Computed values

* α-cristobalite SiO2(101) surface with 4.9 single silanol groups per nm², band of the symmetric Si-Cl stretch of Cl bonded to Si (mixed with the skeletal bend at Si bonded to C, two Cl and O; one mode per cell) at the reacting site after the step O-H* + Si(nPr)Cl3 → O-Si(nPr)Cl2* + HCl, simulation cell of 1.6 nm²: DFT (PBEsol) (remark: not checked against measurements; the product may have lower forms; less sure, as it couples to atoms that were held) IR intensity per cell with the field normal to the surface 15 km/mol